First-principles data

1. bare m-HfO2(-111) surface, surface Hf atom (bonded to 6 O, and to F of the adsorbate; 1.1 Å below the adsorbate-free surface's top heavy atom; one of 2 alike) beside intact adsorbed MoF6, at a coverage of 0.76/nm²: r2SCAN+rVV10 (remark: at best metastable, as a reacted form is lower) shortest Hf–O bond 2.03 angstrom, largest bond length d(Hf–O) 2.28 angstrom, Hf–F(ads) bond length 2.24 angstrom
2. α-cristobalite SiO2(101) with 4.9 single silanols per nm², Hf atom (bonded to 4 O, and to O of the surface) of intact adsorbed Hf(OEt)4, coverage 0.61 per nm²: r2SCAN+rVV10 (remark: at best metastable, as a reacted form is lower) shortest Hf–O bond 1.91 angstrom, largest bond length d(Hf–O) 2.03 angstrom, length of the Hf-O bond to the substrate 2.39 angstrom, height above the topmost non-hydrogen atom of the adsorbate-free surface 2.1 angstrom